Simulation summary

compound; system; theory; remark; log₁₀ of the uptake-rate ratio of oxidized Cu to SiO2 at 150 °C; log₁₀ of the uptake-rate ratio of oxidized Cu to SiO2 at 250 °C; log₁₀ of the uptake-rate ratio of oxidized Cu to SiO2 at 350 °C
natively oxidized Cu (modeled by Cu2O(100), 5.6 μ-OH/nm²) vs amorphous SiO2 (4.1 OH/nm²); initial uptake of tetrakis(dimethylamido)zirconium with no inhibitor, gas-phase precursor at a pressure of 10 Pa; transition-state theory on optB88-vdW//r2SCAN+rVV10 (no better than guessing on published processes); "r2SCAN+rVV10 missed its lab check on sticking probabilities; first steps on ideal surfaces, not a film's selectivity; one patch of a glass that a learned potential made; the slab has a lower form; this approach missed its lab check on selectivity; uptake on SiO2 may be too high; uptake on oxidised Cu may be too high"; 0.0; 0.0; 0.0